Simulation summary

According to PBEsol ΔSCF on r2SCAN geometries, the N–F complex (N_{O}–F_{O}) in monoclinic HfO₂ (No. 14) (charge 0, on the O site with 3 Hf at 2.04 to 2.14 Å and the O site with 4 Hf at 2.14 to 2.25 Å, atom: Hf with 5 O at 2.05 to 2.23 Å, 1 N at 2.11 Å and 1 F at 2.31 Å, 2.1 Å from the defect) (remark: such values missed their lab check, which had only other elements; the frozen core may make Hf's shifts 10 to 20% too large) has a Hf 4f core-level binding energy shift from the defect-free crystal of -0.19 eV. According to r2SCAN ΔSCF, a vacant Hf site in HfSiO₄ (No. 141) (charge -2, atom: Hf with 7 O at 1.96 to 2.22 Å, 3.6 Å from the defect) (remark: such values missed their lab check, which had only other elements; the frozen core may make Hf's shifts 10 to 20% too large) has a Hf 4f core-level binding energy shift from the defect-free crystal of -0.73 eV, an initial-state contribution to the Hf 4f core-level shift relative to the perfect crystal of -0.79 eV and a final-state contribution to the Hf 4f core-level shift relative to the perfect crystal of 0.06 eV. At the r2SCAN ΔSCF level, a Hf atom (bonded to 6 O at 2.03 to 2.38 Å and 1 Cl at 2.64 Å; bonded to the added Cl; 3.5 Å into the amorphous HfO2 from the electrode's outer plane) at interstitial Cl (2.3 Å into the amorphous HfO2 from the electrode's outer plane) in a stack of TiN(001)/a-HfO₂/TiN(001) (+5.2 O/nm²) (remark: atoms' shifts narrowly missed their lab check; one small model of the interface; the stack has a lower, rebuilt form; includes a wider rearrangement of the stack; the frozen core made Hf's shifts 21% too large in test molecules) shows a XPS binding-energy shift of Hf 4f from the same atom's defect-free value of -0.35 eV.